r²SCAN predicts that an extra C atom in amorphous Ta75Si25 (mean over cells, without zero-point energy) (remark: not checked against measurements; the glass itself settled at a site, which makes this unsure; a most stable site has a host atom moved to another place, and a lower one may have been missed; for H in metallic glasses such barriers are mostly above the measured ones; a learned potential made the glass) has an activation energy of diffusion of 2.62 eV.

r²SCAN gives one additional Cl atom incorporated in an amorphous Ta75Si25 matrix (mean over cells, without zero-point energy) (remark: not checked against measurements; a most stable site has a host atom moved to another place, and a lower one may have been missed; the glass itself settled at a site, which makes this unsure; for H in metallic glasses such barriers are mostly above the measured ones; a learned potential made the glass) an activation energy of diffusion of 2.46 eV.

RPBE on rescaled r²SCAN geometries gives an extra O atom in amorphous Mo36Si18N46 (in one cell, at the highest saddle of the easiest endless path, with nearby atoms Mo 1.91, Mo 1.98, Mo 2.03, Mo 2.04 Å away, without zero-point energy) (remark: not checked against measurements; the glass itself settled at a saddle, which makes this unsure; a most stable site has a host atom moved to another place, and a lower one may have been missed; for H in metallic glasses such barriers are mostly above the measured ones; a learned potential made the glass) an activation energy of diffusion of 3.18 eV.

r²SCAN predicts that one additional Cl atom incorporated in an amorphous Ta50Si20N30 matrix (in one cell, at the highest saddle of the easiest endless path, with nearby atoms Si 2.26, Ta 2.39, Ta 2.45, Si 2.46, Ta 2.47, Ta 2.65 Å away, without zero-point energy) (remark: not checked against measurements; a site's energy may be too low, if the glass itself settled; a most stable site has a host atom moved to another place, and a lower one may have been missed; a lower path may have been missed; for H in metallic glasses such barriers are mostly above the measured ones; a learned potential made the glass) has an activation energy of diffusion of 4.81 eV.

PBEsol on rescaled r²SCAN geometries gives one additional H atom incorporated in an amorphous TaC matrix (mean over cells, without zero-point energy) (remark: not checked against measurements; the glass itself settled at a site, which makes this unsure; for H in metallic glasses such barriers are mostly above the measured ones; a learned potential made the glass) an activation energy of diffusion of 1.42 eV.

RPBE on rescaled r²SCAN geometries gives an extra O atom in amorphous Ni60Nb40 (in one cell, at the highest saddle of the easiest endless path, with nearby atoms Ni 1.89, Nb 2.02, Nb 2.03, Ni 2.17, Nb 2.29, Nb 2.57 Å away, without zero-point energy) (remark: not checked against measurements; a most stable site has a host atom moved to another place, and a lower one may have been missed; an unconverged hop may be higher; for H in metallic glasses such barriers are mostly above the measured ones; a learned potential made the glass) an activation energy of diffusion of 1.56 eV.

r²SCAN gives one additional Cl atom incorporated in an amorphous Ta50C25N25 matrix (in one cell, at the highest saddle of the easiest endless path, with nearby atoms Ta 2.29, Ta 2.32, C 2.40, Ta 2.41, C 2.54, C 2.59, N 2.59, C 2.62 Å away, without zero-point energy) (remark: not checked against measurements; a site's energy may be too low, if the glass itself settled; a most stable site has a host atom moved to another place, and a lower one may have been missed; for H in metallic glasses such barriers are mostly above the measured ones; a learned potential made the glass) an activation energy of diffusion of 4.39 eV.

RPBE on rescaled r²SCAN geometries gives one additional O atom incorporated in an amorphous Ta50Si20N30 matrix (in one cell, at the highest saddle of the easiest endless path, with nearby atoms Ta 1.96, Ta 1.96, Ta 1.97 Å away, without zero-point energy) (remark: not checked against measurements; the glass itself settled at a site, which makes this unsure; a site's energy may be too low, if the glass itself settled; a most stable site has a host atom moved to another place, and a lower one may have been missed; for H in metallic glasses such barriers are mostly above the measured ones; a learned potential made the glass) an activation energy of diffusion of 2.47 eV.

r²SCAN gives one additional S atom incorporated in an amorphous Ti37Al27C36 matrix (in one cell, at the highest saddle of the easiest endless path, with nearby atoms Al 2.39, Al 2.41, Ti 2.45, Ti 2.45, Ti 2.55, Al 2.74 Å away, without zero-point energy) (remark: not checked against measurements; a most stable site has a host atom moved to another place, and a lower one may have been missed; for H in metallic glasses such barriers are mostly above the measured ones; a learned potential made the glass) an activation energy of diffusion of 1.87 eV.

RPBE on rescaled r²SCAN geometries predicts that one additional N atom incorporated in an amorphous Mo2C matrix (in one cell, at the highest saddle of the easiest endless path, with nearby atoms Mo 1.87, Mo 1.98, Mo 2.05 Å away, without zero-point energy) (remark: not checked against measurements; a saddle's energy may be too low, if the glass itself settled; a most stable site has a host atom moved to another place, and a lower one may have been missed; for H in metallic glasses such barriers are mostly above the measured ones; a learned potential made the glass) has an activation energy of diffusion of 2.29 eV.

PBEsol on rescaled r²SCAN geometries predicts that one additional S atom incorporated in an amorphous WSi2 matrix (in one cell, at the highest saddle of the easiest endless path, with nearby atoms Si 2.17, W 2.36, W 2.37, Si 2.45, W 2.78 Å away, without zero-point energy) (remark: not checked against measurements; a most stable site has a host atom moved to another place, and a lower one may have been missed; for H in metallic glasses such barriers are mostly above the measured ones; a learned potential made the glass) has an activation energy of diffusion of 3.07 eV.

r²SCAN gives one additional F atom incorporated in an amorphous TiN matrix (mean over cells, without zero-point energy) (remark: not checked against measurements; the glass itself settled at a site, which makes this unsure; a most stable site has a host atom moved to another place, and a lower one may have been missed; a cell of the glass isn't fully settled; the settled glass's own saddles weren't calculated, which makes the barrier unsure; for H in metallic glasses such barriers are mostly above the measured ones; a learned potential made the glass) an activation energy of diffusion of 3.40 eV.